Computed values

With HSE06, we obtain for the Ba1 O3 Pt1 Sr1(100) surface (C2/m, monoclinic) (6.5 Å film) a mean distance to the nearest neighbour of 2.238 Å, a distance between the film's outermost nuclei of 4.114 Å and a shortest distance between two atoms of 2.015 Å.

Calculations on a 2D slab of Pt2 Se8 Sn1 Ti1 (Cm, monoclinic) (1 layer) with HSE06+D3 yield a mean distance to the nearest neighbour of 2.521 Å, a height between the outermost atoms of 3.170 Å, a lattice constant a of 3.679 Å and a lattice constant b of 12.46 Å.

Calculations on a sheet of La2PbI2 (P-3m1) (2 layers) with r2SCAN+D3(BJ) yield a mean distance to the nearest neighbour of 3.273 Å, a height between the outermost atoms of 18.40 Å and a mean spacing of the layers of 10.87 Å.

With r²SCAN, we obtain for the Ba1 Co2 Ga5(100) surface (Immm, orthorhombic) (10.1 Å film) a mean distance to the nearest neighbour of 2.460 Å, a distance between the film's outermost nuclei of 8.963 Å and a shortest distance between two atoms of 2.248 Å.

Calculations on the F1 I1 Rb1(101) surface (I4/mmm, tetragonal) (8.1 Å film) with r²SCAN yield a mean distance to the nearest neighbour of 2.577 Å, a distance between the film's outermost nuclei of 6.011 Å and a shortest distance between two atoms of 2.320 Å.

With r²SCAN, we obtain for the Ir1 Ru2 Sc3(10-10) surface (P-3m1, trigonal) (7.8 Å film) a mean distance to the nearest neighbour of 2.656 Å, a distance between the film's outermost nuclei of 6.452 Å and a shortest distance between two atoms of 2.576 Å.

Calculations on a (10-10)-oriented slab of Cu2 Rh1 Sc3 (about 8 Å thick ({211} on the underlying cubic axes), with Ni for the outermost Cu) with PBEsol yield a mean distance to the nearest neighbour of 2.588 Å, a height between the outermost atoms of 6.484 Å and a distance from a replaced site to the nearest atom of the rest of the film of 2.405 Å.

With HSE06, we obtain for the (11-20) surface of CsRbAuCl (R3m) (14.4 Å film) a mean distance to the nearest neighbour of 3.370 Å, a distance between the film's outermost nuclei of 12.61 Å and a shortest distance between two atoms of 3.231 Å.

With HSE06, we obtain for the Ca5 O6 Sr1(010) surface (C2/m, monoclinic) (15.4 Å film) a mean distance to the nearest neighbour of 2.321 Å, a distance between the film's outermost nuclei of 13.55 Å and a shortest distance between two atoms of 2.256 Å.

Calculations on the (010) surface of CoAu5In4 (Cm) (4.4 Å film) with PBEsol yield a mean distance to the nearest neighbour of 2.651 Å, a distance between the film's outermost nuclei of 3.063 Å and a shortest distance between two atoms of 2.509 Å.

With PBEsol, we obtain for a (100)-oriented slab of Co3 Ru2 (about 11 Å thick ({211} on the underlying cubic axes), with Cu for the outermost Ru) (remark: doubtful) a mean distance to the nearest neighbour of 2.442 Å, a height between the outermost atoms of 9.841 Å and a distance from a replaced site to the nearest atom of the rest of the film of 2.414 Å.

With HSE06, we obtain for the Li1 Lu1 S2(001) surface (I41/amd, tetragonal) (8.1 Å film) a mean distance to the nearest neighbour of 2.637 Å, a distance between the film's outermost nuclei of 5.834 Å and a shortest distance between two atoms of 2.578 Å.

With r²SCAN, we obtain for the Ag1 Pd2 Zn6(10-10) surface (P-62m, hexagonal) (12.8 Å film) a mean distance to the nearest neighbour of 2.599 Å, a distance between the film's outermost nuclei of 11.19 Å and a shortest distance between two atoms of 2.535 Å.

With r²SCAN, we obtain for the Ti2InN MAX phase(10-10) surface (5.3 Å film) a mean distance to the nearest neighbour of 2.276 Å, a distance between the film's outermost nuclei of 7.461 Å and a shortest distance between two atoms of 2.025 Å.

Calculations on the Ag1 F8 La2(010) surface (C2/m, monoclinic) (11.3 Å film) with r²SCAN yield a mean distance to the nearest neighbour of 2.218 Å, a distance between the film's outermost nuclei of 11.13 Å and a shortest distance between two atoms of 2.066 Å.

Calculations on the (100) surface of AuCuSn3 (P-1) (7.7 Å film) with PBEsol yield a mean distance to the nearest neighbour of 2.628 Å, a distance between the film's outermost nuclei of 6.794 Å and a shortest distance between two atoms of 2.504 Å.